Computed values

* La<sub>2</sub>PtAs<sub>2</sub> (10-10) surface (space group P6<sub>3</sub>/mmc, hexagonal), 7.5 Å slab: DFT-PBEsol E<sub>surf</sub> 1.33 J m-2